Simulation summary

With DFT (r2SCAN), we obtain for Cl6InLuPb [P312] (remark: doubtful) a mean electron mass of 1.29 m_e.
With hybrid DFT (HSE06), we obtain for CaNaSb [F-43m] a density of 3.061 g/cm³, a mean distance to the nearest neighbour of 3.193 Å, a lattice constant a of 7.375 Å and a mean distance from the Sb site to its 8 nearest neighbours of 3.193 Å.
Calculations on Cl2PtS [P-1] with hybrid DFT (HSE06) yield a calculated band gap of 2.84 eV.
Calculations on LiLa2AgO2S2 [P-4m2] with SevenNet-l3i5 (machine-learned potential) yield a volume of 18.4 Å³/atom.
Calculations on Sr6ZnAl [Cmmm] with DFT (r2SCAN) yield a density of states within about 0.2 eV of the Fermi level of 0.825 states/eV per atom.
Calculations on AgAl2Ba [R-3m] with hybrid DFT (HSE06) (remark: without LO-TO splitting) yield a top optical phonon of 275 cm-1.
Calculations on Ca2HgO3 [Immm] with BLYP yield a hole mass (harmonic mean over directions) of 1.127 m_e, a shear modulus (Hill average) of 22.91 GPa, a Young's modulus (Hill average) of 63.68 GPa, a Poisson's ratio (Hill average) of 0.390 and a longitudinal speed of sound in a polycrystal of 4.572 km/s.
With DFT (PBEsol), we obtain for FeNbO3 [R-3c] a density of states within about 0.2 eV of the Fermi level of 0.707 states/eV per atom, a spin polarisation near the Fermi level of -91.21 % and a largest spin moment on one atom of 3.142 μB.